Simulation summary

hydroxylated wurtzite ZnO(0001), with 5.6 bridging OH per nm², reaction O-H* + Hf(NEtMe)4 → O-Hf(NEtMe)3* + HNEtMe (Hf(NEtMe)4 = tetrakis(ethylmethylamido)hafnium), 1.08 nm² cell, gas at 10 Pa by transition-state theory on optB88-vdW//r²SCAN+rVV10 (remark: r2SCAN+rVV10 missed its lab check on sticking probabilities; crowded by its periodic images; includes a rearrangement of the surface; other bonds change too; the polar slab has an unscreened field; with estimated vibrations) => activation energy for reaction out of the adsorbed state from the Arrhenius equation at 250 °C 0.46 eV, log10 of the forward rate constant from the adsorbed state (s⁻¹) at 250 °C 9.9
Pt(111) (clean surface), reaction [C4H10O3P]* + Ru(tmm)(CO)3 → [C4H10O3P]Ru(tmm)(CO)2* + CO (Ru(tmm)(CO)3 = tricarbonyl(trimethylenemethane)ruthenium) at a full inhibitor layer of butylphosphonic acid (bound by BuPO3H2 → PC4H10O3* + ½ H2; 4.8 per nm²), less one molecule per cell,, 1.67 nm² supercell by rev-vdW-DF2//r²SCAN+rVV10 (remark: not checked against measurements; the reference layer relaxed to a lower form) => energy change of reaction from isolated reactants to adsorbed products 0.94 eV, reaction energy between isolated reactants and isolated products 1.16 eV
wurtzite CoO(0001) with 5.7 bridging OH per nm² (a model of cobalt's native oxide), reaction Ru(tmm)(CO)3 → Ru(tmm)(CO)2* + CO (Ru(tmm)(CO)3 = tricarbonyl(trimethylenemethane)ruthenium) at a full inhibitor layer of butanethiol (bound by BuSH + OH* → C4H9S* + H2O; 5.7 per nm²), 1.40 nm² cell, gas at 10 Pa by transition-state theory on rev-vdW-DF2//r²SCAN+rVV10 (remark: not checked against measurements; a structure isn't fully relaxed; from a constrained structure, not a true saddle; the final products' energy is unknown; this method nearly closes the oxide's gap; with estimated vibrations) => base-10 logarithm of the per-site net rate in s⁻¹ at 150 °C, assuming no competing reactions -87.0, base-10 logarithm of the per-site net rate in s⁻¹ at 250 °C, assuming no competing reactions -70.5, base-10 logarithm of the per-site net rate in s⁻¹ at 350 °C, assuming no competing reactions -59.2
W(110) (clean surface), WOCl4 adsorbed on a full inhibitor layer of aniline (bound by aniline → C6H6N* + ½ H2; 2.7 per nm²), 1.48 nm² supercell by r²SCAN+rVV10 (remark: not checked against measurements; the adsorbed precursor is ionized, so this holds only at about one per cell) => molecular adsorption energy, E(surface + molecule) − E(surface) − E(molecule) -2.01 eV
clean (100) surface of TiN, reaction RuO4 → RuO3* + O* at a full inhibitor layer of diethyl sulfide (bound by Et2S → C2H5S* + C2H5*; 2.2 per nm²), 1.78 nm² periodic slab, gas held at 10 Pa by transition-state theory on r²SCAN+rVV10 (remark: not checked against measurements; an unconfirmed saddle; its electronic state is in doubt; other bonds change too; with estimated vibrations) => activation energy for reaction out of the adsorbed state from the Arrhenius equation at 250 °C 0.19 eV, log10 A (s⁻¹), reaction from the adsorbed state, 250 °C 13.2, log10 of the forward rate constant from the adsorbed state (s⁻¹) at 250 °C 11.3
amorphous HfO2 with 6.7 OH per nm², reaction O-[C3H9Si]* + GaMe3 → O-GaMe2* + [C3H9Si]Me (GaMe3 = trimethylgallium) at a full inhibitor layer of (dimethylamino)trimethylsilane (bound by SiMe3(NMe2) + H* → SiC3H9* + C2H7N; 2.5 per nm²), 1.19 nm² cell by rev-vdW-DF2//r²SCAN+rVV10 (remark: not checked against measurements; one patch of a glass that a learned potential made) => apparent activation energy relative to the separated reactants 1.87 eV, transition-state energy relative to the adsorbed state 2.28 eV, energy change of reaction from isolated reactants to adsorbed products -0.27 eV, reaction energy between isolated reactants and isolated products 0.17 eV
amorphous InGaZnO4 with 6.9 OH per nm², bis(ethylcyclopentadienyl)ruthenium adsorbed on a full inhibitor layer of aniline (bound by aniline + OH* → C6H6N* + H2O; 4.3 per nm²), less one molecule per cell,, 1.16 nm² cell, gas at 10 Pa by transition-state theory on rev-vdW-DF2//r²SCAN+rVV10 (remark: not checked against measurements; crowded by its periodic images; one patch of a glass that a learned potential made; the slab has a lower form; with estimated vibrations) => log10 of the equilibrium site occupancy (fraction of sites) by the intact molecule at 250 °C, neglecting reactions -7.1
GaN(0001), with OH on three in four of the top Ga atoms and H2O on the rest, reaction MoF6 → MoF5* + F*, 1.05 nm² cell by r²SCAN+rVV10 (remark: other bonds change too; the polar slab has an unscreened field; the saddle may be that of another motion; the slab has a lower form) => dTS(H–O) of the bond cleaved in the reaction 1.03 angstrom, lower bound on ν_imag of the transition state 45 1/cm
bare Cu(111), bis(acetylacetonato)dicarbonylruthenium adsorbed, 1.48 nm² cell by transition-state theory on rev-vdW-DF2//r²SCAN+rVV10 (remark: this method missed its lab check on desorption; the adsorbed molecule has a nearly broken bond) => Arrhenius desorption activation energy of the intact molecule at 250 °C 1.10 eV, log10 of the molecular desorption rate constant in s⁻¹ at 150 °C 5.4, log10 of the molecular desorption rate constant in s⁻¹ at 250 °C 7.9, log10 of the molecular desorption rate constant in s⁻¹ at 350 °C 9.6, log10 of the molecular desorption rate constant in s⁻¹ at 450 °C 10.8
amorphous SiO2 with 4.1 OH/nm², dicarbonyl(cyclopentadienyl)(ethyl)ruthenium adsorbed on a full inhibitor layer of bis(dimethylamino)dimethylsilane (bound by SiMe2(NMe2)2 + H* → SiC4H12N* + C2H7N; 2.1 per nm²), less one molecule per cell,, 1.45 nm² supercell by rev-vdW-DF2//r²SCAN+rVV10 (remark: not checked against measurements; one patch of a glass that a learned potential made; the reference layer relaxed to a lower form; the slab has a lower form) => molecular adsorption energy, E(surface + molecule) − E(surface) − E(molecule) -0.72 eV
bare cubic-phase TaN(100) with a distortion, reaction HfCp2Cl2 → Hf(C5H5)Cl2* + C5H5* (HfCp2Cl2 = dichlorobis(cyclopentadienyl)hafnium), 1.54 nm² supercell by r²SCAN+rVV10 (remark: a structure isn't fully relaxed; the ideal slab's distortion is peculiar to this cell; the saddle covers only part of the step) => Bader charge of the reacting Ta atom at the transition state 1.93 e, Bader charge of the reacting N atom at the transition state -1.69 e, Bader charge of the reacting Hf atom at the transition state 1.93 e
β-Si3N4(0001) terminated with 6.0 Cl/nm² and 6.0 NH/nm², HfCl4 adsorbed, 1.50 nm² periodic slab, gas held at 10 Pa by transition-state theory on ωB97M-V//r²SCAN+rVV10 (remark: not checked against measurements) => log10 of the equilibrium site occupancy (fraction of sites) by the intact molecule at 250 °C, neglecting reactions -9.4
Ru(0001) (clean surface), reaction Ru(tmm)(CO)3 → C7H5O3Ru* + H* (by C-H scission; Ru(tmm)(CO)3 = tricarbonyl(trimethylenemethane)ruthenium) at a full inhibitor layer of octylphosphonic acid (bound by OctPO3H2 → PC8H18O3* + ½ H2; 5.7 per nm²), less one molecule per cell,, 1.57 nm² periodic slab, gas held at 10 Pa by transition-state theory on optB88-vdW//r²SCAN+rVV10 (remark: not checked against measurements; from a constrained structure, not a true saddle; the final products' energy is unknown; the reference layer relaxed to a lower form; with estimated vibrations) => base-10 logarithm of the per-site net rate in s⁻¹ at 150 °C, assuming no competing reactions -37.0, base-10 logarithm of the per-site net rate in s⁻¹ at 250 °C, assuming no competing reactions -30.1, base-10 logarithm of the per-site net rate in s⁻¹ at 350 °C, assuming no competing reactions -25.5
Ir(111) (clean surface), HfCl4 adsorbed on a full inhibitor layer of aniline (bound by aniline → aniline*; 1.3 per nm²), less one molecule per cell,, 1.59 nm² supercell by transition-state theory on optB88-vdW//r²SCAN+rVV10 (remark: not checked against measurements; a better pose may have been missed; with estimated vibrations) => Arrhenius desorption activation energy of the intact molecule at 250 °C 1.97 eV, log10 of the molecular desorption rate constant in s⁻¹ at 150 °C -6.2, log10 of the molecular desorption rate constant in s⁻¹ at 250 °C -1.7, log10 of the molecular desorption rate constant in s⁻¹ at 350 °C 1.4
a-Si2N2O surface with 1.7 NH2 nm⁻², 3.4 OH nm⁻² and 3.4 NH nm⁻², reaction N-H* + Ru(EtCp)2 → N-Ru(EtCp)* + EtCpH (Ru(EtCp)2 = bis(ethylcyclopentadienyl)ruthenium) at a full inhibitor layer of (dimethylamino)trimethylsilane (bound by SiMe3(NMe2) + H* → SiC3H9* + C2H7N; 2.5 per nm²), less one molecule per cell,, 1.18 nm² periodic slab, gas held at 10 Pa by transition-state theory on optB88-vdW//r²SCAN+rVV10 (remark: not checked against measurements; its edge-sharing tetrahedra may be unusually reactive; one patch of a glass that a learned potential made; the slab has a lower form; with estimated vibrations) => log10 of the forward rate constant from the adsorbed state (s⁻¹) at 250 °C -12.0
disordered RuO2 layer on Ru(0001), with 3.8 OH per nm² (a model of ruthenium's native oxide), reaction O-H* + MoO2Br2 → O-MoO2Br* + HBr, 1.57 nm² cell by rev-vdW-DF2//r²SCAN+rVV10 (remark: r2SCAN+rVV10 missed its lab check on barriers; includes a change of the surface's moments; its electronic state is in doubt; one patch of a glass that a learned potential made; the adsorbed molecule has a nearly broken bond) => transition-state energy relative to the adsorbed state 0.83 eV
Mo(110) (clean surface), reaction MoF6 → MoF4* + F* + F* at a full inhibitor layer of butanethiol (bound by BuSH → C4H9S* + ½ H2; 5.9 per nm²), less one molecule per cell,, 1.54 nm² periodic slab, gas held at 10 Pa by transition-state theory on rev-vdW-DF2//r²SCAN+rVV10 (remark: not checked against measurements; from a constrained structure, not a true saddle; the inhibitors move aside, over an unknown barrier; with estimated vibrations) => base-10 logarithm of the reverse rate coefficient in s⁻¹ at 400 °C 5.8, log10 of the probability of reaction per gas-surface collision at 400 °C 0.0
amorphous TiO2 with 4.1 OH per nm², reaction Mo(C6H6)2 → Mo(C6H6)* + C6H6, 1.46 nm² cell, gas at 10 Pa by transition-state theory on rev-vdW-DF2//r²SCAN+rVV10 (remark: this method missed its lab check on sticking probabilities; a lower path may exist; a spin crossing wasn't calculated; its electronic state is in doubt; one patch of a glass that a learned potential made; the saddle covers only part of the step; the saddle may be that of another motion) => base-10 logarithm of the reverse rate coefficient in s⁻¹ at 250 °C 9.9
amorphous Al2O3 with 7.2 OH/nm², reaction O-[C10H23Si]* + MoO2Cl2 → O-MoOCl2(O[C10H23Si])* at a full inhibitor layer of (dimethylamino)dimethyl(octyl)silane (bound by SiMe2(nOct)(NMe2) + H* → SiC10H23* + C2H7N; 2.7 per nm²), 1.11 nm² periodic slab, gas held at 10 Pa by transition-state theory on r²SCAN+rVV10 (remark: not checked against measurements; an unconfirmed saddle; one patch of a glass that a learned potential made; the product can fall back, so it assumes a further step that takes 1 s; the slab has a lower form; with estimated vibrations) => base-10 logarithm of the per-site net rate in s⁻¹ at 250 °C, assuming no competing reactions -9.1, base-10 logarithm of the per-site net rate in s⁻¹ at 400 °C, assuming no competing reactions -8.4, base-10 logarithm of the per-site net rate in s⁻¹ at 550 °C, assuming no competing reactions -9.5
bare Mo(110) versus hydroxylated wurtzite ZnO(0001), with 5.6 bridging OH per nm², initial uptake of MoO2Cl2 with no inhibitor, precursor at 10 Pa by transition-state theory on optB88-vdW//r²SCAN+rVV10 (no better than guessing on published processes) (remark: r2SCAN+rVV10 missed its lab check on sticking probabilities; first steps on ideal surfaces, not a film's selectivity; this approach missed its lab check on selectivity; uptake on Mo(110) may be too high; uptake on ZnO may be too high) => lg of the substrate-to-substrate uptake rate ratio, Mo(110) divided by ZnO, T = 250 °C 0.0, lg of the substrate-to-substrate uptake rate ratio, Mo(110) divided by ZnO, T = 400 °C 0.0, lg of the substrate-to-substrate uptake rate ratio, Mo(110) divided by ZnO, T = 550 °C 0.0
amorphous MoO3 with 4.1 OH per nm² (a model of molybdenum's native oxide), carrying the product of Ru(PhEt)(Et-chd) → Ru(PhEt)* + Et-chd, reaction Ru(PhEt)* + H2 → Ru(H2)* + PhEt, 1.46 nm² cell, gas at 10 Pa by transition-state theory on HSE06-D3(BJ)//r²SCAN+rVV10 (remark: not checked against measurements; a lower path may exist; a structure isn't fully relaxed; from a constrained structure, not a true saddle; includes a rearrangement of the surface; its electronic state is in doubt; one patch of a glass that a learned potential made; the precursor's own reaction is doubtful; with estimated vibrations) => activation energy for reaction out of the adsorbed state from the Arrhenius equation at 250 °C 1.24 eV, log10 of the forward rate constant from the adsorbed state (s⁻¹) at 250 °C 2.6
hydroxylated monoclinic ZrO2(-111) with 4.5 bridging OH nm⁻², tricarbonyl(trimethylenemethane)ruthenium adsorbed on a full inhibitor layer of ethanol (bound by EtOH + OH* → C2H5O* + H2O; 4.5 per nm²), 1.33 nm² supercell by r²SCAN+rVV10 (remark: not checked against measurements) => molecular adsorption energy, E(surface + molecule) − E(surface) − E(molecule) -0.54 eV
Si(100)-(2×1), with one H on each dimer atom, carrying the product of Mo(MeCp)(CO)2(NO) → Mo(MeCp)(CO)(NO)* + CO, reaction MoH(MeCp)(CO)(NO)* + H2 → MoH2(CO)(NO)* + MeCpH, 1.18 nm² supercell by r²SCAN+rVV10 => d_Mo-H (new bond, product state) 1.69 angstrom
Rh(111) (clean surface), reaction RuO4 → RuO3* + O*, 0.99 nm² periodic slab, gas held at 10 Pa by transition-state theory on r²SCAN+rVV10 (remark: this method missed its lab check on sticking probabilities; a bond of the adsorbed molecule is much longer than in the gas; a higher saddle may lie on the way; a lower path may exist; r2SCAN+rVV10's magnetism here may be an artefact) => activation energy for reaction out of the adsorbed state from the Arrhenius equation at 250 °C 0.06 eV, log10 A (s⁻¹), reaction from the adsorbed state, 250 °C 12.7, log10 of the forward rate constant from the adsorbed state (s⁻¹) at 250 °C 12.1